{"formula": "Fe2Ga3", "sg": "P-3m1", "xc": "r²SCAN", "tensile strain at maximum stress [%]": 16, "σ_ideal (tension ∥ c) [GPa]": 19.3}